VTe4 (space group P4/mcc), (100) surface, 19.1 Å film; r²SCAN (remark: doubtful: it includes the strain energy of another functional's geometry); surface energy 0.1 J/m2